Computed values

| Compound | Case | Theory | Remark | Result |
|---|---|---|---|---|
| a-In–Ga–Zn–O with cation ratio In:Ga:Zn = 10:1:1 | In atom (bonded to 5 O; 2.94 Å from the defect) at an O vacancy (charge +2; the missing O was bonded to 3 In and 1 Zn; nearest metals In at 2.0 Å, Zn at 2.2 Å, In at 2.2 Å, In at 2.9 Å and Zn at 3.1 Å) | LAK on r2SCAN geometries | such values missed their lab check, which had only other elements; a learned potential made the glass; includes a lasting rearrangement of the glass | indium-115 quadrupolar coupling C_Q -195 MHz |
| monoclinic Ga2O3 | Re_Ga, Ga sublattice position coordinated by 6 O atoms, mean separation 2.00 Å, total spin magnetization 0 μB (charge state +4), 1 μB (charge state +3), metastable state of the +4 defect | DFT-r2SCAN | one charge would lose its carrier to a band; this method missed its lab check | ε(+3/+4) − Ev -0.19 eV; Ec − ε(+3/+4) 3.21 eV |
| sapphire (Al2O3) | Ga_Al-C_O pair, most favourable atomic arrangement for each defect charge | DFT-HSE06 | the supercell may bias an open shell's anisotropy; not checked against measurements | change in defect formation energy at -1.5% volumetric strain under hydrostatic deformation, charge state 0 201 meV; change in defect formation energy at +1.5% volumetric strain under hydrostatic deformation, charge state 0 -197 meV; change in defect formation energy at -2% biaxial strain in the (001) plane for charge state 0 332 meV; change in defect formation energy at +2% biaxial strain in the (001) plane for charge state 0 -361 meV; ΔE_form (-1% strain, uniaxial stress ∥ [100], q = 0, most stable orientation) 40 meV; ΔE_form (+1% strain, uniaxial stress ∥ [100], q = 0, most stable orientation) -80 meV |
| reaction in water in which H2O2, acting with NH3, oxidizes the Si–Ge bond of Si(GeH3)3-GeH3 (a molecular model of SiGe) | stepwise oxidation mechanism, with 3 additional explicit waters, etchant as a preformed complex at 1 M | ωB97M-V/C-PCM//B3LYP-D4 | this method missed its lab check; ωB97M-V's barriers for Ge and SiGe are far above those from measured etch rates | overall free-energy barrier ΔG‡ (25 °C, largest climb from the reactants or any earlier minimum) 99.7 kJ mol⁻¹; base-10 logarithm of the per-bond Eyring rate in s⁻¹ at 25 °C and a pre-associated etchant concentration of 1 mol L⁻¹ -4.7 |